Computed values

ordered Zn0.5Hg0.5Se0.5Te0.5 (R3m, #160), (11-20) facet, slab thickness = 8.6 Å by optB86b-vdW (remark: doubtful: it includes the strain energy of another functional's geometry) → surface energy 0.22 J m-2